r²SCAN run on YAl2Ge2 (yttrium aluminum germanide) in P-3m1, trigonal, (10-12) surface (remark: on (10−12), C next to Y, H to Ge) finished: energy of CH4's fragments side by side in r2SCAN = 0.91 eV